## clean (110) surface of NiAl, recoil ejection of Ni from the surface, kick along the outward normal to Ni, 4 Ni-Ni and 6 Ni-Al bonds to the surface, 0.17 Å below the highest atom, 0.92 nm² cell at 0 K, one trajectory at 6.227 eV recoil
r2SCAN molecular dynamics results
force pulling the Ni back (at 13.19 fs): 1.75 eV/Å
force pulling the Ni back (at 24.08 fs): 1.69 eV/Å
force pulling the Ni back (at 38.38 fs): 1.89 eV/Å
force pulling the Ni back (at 51.74 fs): 2.25 eV/Å
force pulling the Ni back (at 71.09 fs): 2.06 eV/Å
force pulling the Ni back (at 94.34 fs): 1.34 eV/Å